First-principles data

We ran r2SCAN+rVV10//rev-vdW-DF2 on cyclo[CH(O)CHCHCHCH] adsorbed on Ir(211) (remark: the same calculation in rev-vdW-DF2 missed its lab check) and found that its formation energy (against H2O(g), CH4(g) and H2(g)) is 4.24 eV.
We ran optB86b-vdW on an AbA BcB-stacked MoSe2 bilayer at 0° twist (+1% in-plane biaxial strain, sites labeled bottom to top, uppercase for anions and lowercase for cations) (remark: not checked against measurements) and found that its electrostatic potential step (vacuum above minus below) is -56.2 mV, its interlayer shear mode of rigid layers is 17.8 cm-1, its interlayer breathing mode of rigid layers is 29.4 cm-1, its splitting of the top two valence bands at K is 61 meV and its mean electrostatic potential at the upper layer's atoms minus the lower's is -53.6 mV.
When Nb12O29 (space group C2/m) is calculated with r2SCAN+rVV10//rev-vdW-DF2 (remark: has imaginary modes; open d shells are described poorly without a U; only collinear orders in a small cell were searched), the net magnetic moment per formula unit is 1.54 μB and the largest atomic moment is 0.21 μB.
We ran HSE06 on r2SCAN+rVV10 geometries on zinc-blende GaN doped with 12.5% Ca on the cation sublattice and compensated by 4.17% vacancies on the N sublattice (fully relaxed, single Ga42Ca6N46 SQS) (remark: not checked against measurements) and found that its highest filled level relative to the wurtzite phase's (aligned at the anions) is 0.09 eV and its lowest empty level relative to the wurtzite phase's (aligned at the anions) is 0.47 eV.
When the germanium interstitial in corundum (Al2O3) (ground-state configuration along the migration path) is calculated with HSE06 (remark: a rival form or path lies close; not checked against measurements), the relaxation volume (charge +4, Fermi level at the valence band top) is 17.4 Å³ and the relaxation volume (charge +4, Fermi level at the conduction band bottom) is 50.2 Å³.
We ran HSE06+D3(BJ)//r2SCAN+rVV10 on Co_6 cluster on 1L-WSe2 (putative global minimum, unreacted with the surface) (remark: the same calculation in r2SCAN+rVV10 missed its lab check; rests on an intact structure that is metastable against reacting with the surface; the program warned about an electronic state) and found that its binding energy per atom against isolated adatoms (positive if bound) is 1.16 eV, its binding energy per atom against free atoms (positive if bound) is 2.03 eV and its energy to split into adsorbed clusters of 4 and 2 atoms is 2.50 eV.
When the reaction PH2* + H* → PH* + H2(g) (elimination from an adsorbed fragment; the group's H leaves with the other site's H, and its P atom bonds to that site) at neighbouring atoms of two dimers in one row (Ge-PH2 and Ge-H) on hydrogen-passivated (2×1) reconstruction of the silicon (001) surface, outside the reaction site (A = 2.36 nm² per surface cell) is calculated with r2SCAN+rVV10 (remark: not checked against measurements), the reaction energy (to the separated products) is 1.40 eV, the reaction energy (to the adsorbed products, before desorption) is 1.35 eV and the desorption energy of the gaseous product is 0.05 eV.
We ran transition-state theory on rev-vdW-DF2//r2SCAN+rVV10 on tetrakis(tert-butoxo)hafnium adsorbed on a full inhibitor layer of butylphosphonic acid (bound by BuPO3H2 + OH* → PC4H10O3* + H2O; 3.4 per nm²), less one molecule per cell, on amorphous SiO2 with 4.1 OH/nm² (cell footprint 1.45 nm², gas pressure set to 10 Pa) (remark: not checked against measurements; one patch of a glass that a learned potential made; the slab has a lower form; with estimated vibrations) and found that its log10 of the equilibrium fractional coverage by the intact molecule, ignoring reactions (250 °C) is -14.2.